{"compound": "BaMg₄Si₂ (110)", "space_group": "P4₂/mnm", "method": "DFT (r2SCAN)", "γ_surf [J/m²]": 0.77}